* free-standing (100) slab of antipolar orthorhombic (Pbca) ZrO$_2$ with 5 cation layers, bare slab, Miller indices for a 10.1 × 5.3 × 5.1 Å cell: HSE06 on r2SCAN+rVV10 geometries (remark: not checked against measurements; it may have no barrier to the lower form; only metastable) surface energy (mean of both faces) 1.81 J m⁻², E$_{rel}$ (reference: bulk monoclinic P21/c) 660.3 meV per cation, magnitude of the vacuum-level step across the film 0.10 eV
* a free-standing (111) film of 2 cation layers cut from polar orthorhombic (Pca21) Hf0.5Zr0.5O2, polar axis c, Hf and Zr in alternate planes, with 1 × (OH⁻ added on the positive face and H⁺ added on the negative face) per 45 Å² cell: r2SCAN on r2SCAN+rVV10 geometries (remark: not checked against measurements) surface energy (mean of both faces, relative to the crystal and free H2O at 0 K) 1.01 J m⁻², energy with respect to the bulk monoclinic (P21/c) phase and isolated H$_2$O at 0 K 767.6 meV per cation, bulk energy of the parent phase with respect to monoclinic P21/c bulk 54.6 meV per cation, formation energy per pair of surface charges from the clean film and H$_2$O (negative when energetically favoured) -1.661 eV
* a free-standing (100) film of 6 cation layers cut from polar orthorhombic (Pca21) HfO2, polar axis c, with 2 × (O replaced by NH) on each face per 25 Å² cell: LDA on r2SCAN+rVV10 geometries (remark: not checked against measurements) surface energy (mean of both faces, relative to the crystal and free NH3 and H2O at 0 K) 3.08 J m⁻², formation energy relative to bulk monoclinic P21/c and gas-phase NH$_3$ and H$_2$O at 0 K 859.0 meV per cation, bulk energy of the parent phase with respect to monoclinic P21/c bulk 48.6 meV per cation, reaction energy ΔE per replacement of O with NH on the pristine film, consuming NH$_3$ and releasing H$_2$O (negative if favourable) 0.924 eV